Formula & Symmetry & Theory & N(E) within ~0.2 eV of EF [states/eV per atom] \\
\hline
Cu7Sn & Fm-3m, cubic & LDA & 0.299 \\